Formula & System & Theory & Remark & Mean effective coordination number of Gd & Mean bond length of Gd [Å] & Mean Bader charge of Gd [e] & Shortest distance from Gd to Gd [Å] & Shortest distance from Gd to O vacancy [Å] & Mean change in the bond vectors far from the dopants [Å] \\
\hline
freestanding (010)-oriented ZrO₂ thin film 6 cation layers thick, cut from the ferroelectric orthorhombic Pca2_1 phase & Gd-doped in the second cation plane, 2 Zr replaced and 1 O removed per 2×1 cell of 54 Å², no adsorbates, polar axis c & r2SCAN+rVV10 & not checked against measurements; the doped film is only metastable & 6.9 & 2.306 & 2.10 & 5.10 & 2.67 & 0.06 \\